First-principles data

- Co2ClF5 (C2, No. 5): a study of an altermagnet's splitting in HSE06 (with r²SCAN's k-mesh correction) HSE06-calculated average altermagnetic (AM) splitting of opposite-spin bands 0.083 eV
- TbZrNiSb4 (Pmm2, No. 25): r2SCAN crystal density 7.99 g cm⁻³, decomposition energy (negative if stable) 43 meV per atom, D(EF) 0.38 per eV per atom
- Cs2Fe3As4 (Ibam): r2SCAN site magnetic moment (max.) 2.80 μ_B, spontaneous magnetization 0.00 T, E(lowest non-FM order) − E(FM) -270 meV per magnetic atom
- KAu3S2 (P-3m1, No. 164): r²SCAN+rVV10 cell volume per atom 25.4 Å^3/atom
- KMnO2 (Pmc2_1, No. 26): r²SCAN+U+rVV10 E(lowest non-FM order) − E(FM) -48.8 meV per magnetic atom
- Ba2La4CuPtO10 (Cmmm): r2SCAN crystal density 7.43 g cm⁻³, decomposition energy (negative if stable) -4 meV per atom, atomisation energy per atom 6.10 eV atom⁻¹
- K2NpF8 (I4/mmm, No. 139): r2SCAN crystal density 3.65 g cm⁻³, atomisation energy per atom 4.40 eV atom⁻¹
- Lu2AlB6 (Pmma): PBE bulk elastic modulus 181 GPa